## non-crystalline SiO2 with 4.1 surface OH groups per square nanometer, MoO2Br2 adsorbed on a full inhibitor layer of (dimethylamino)trimethylsilane (bound by SiMe3(NMe2) + H* → SiC3H9* + C2H7N; 2.8 per nm²), less one molecule per cell,, in-plane cell area 1.45 nm²
r2SCAN+rVV10 results
remark: one patch of a glass that a learned potential made; the slab has a lower form
minimum interatomic distance between O of the adsorbed molecule and Si of the substrate surface: 3.19 Å
h(Mo) of the precursor above the uppermost heavy atom of the unperturbed layer: 0.1 Å
total Bader charge of the adsorbed molecule: 0.00 e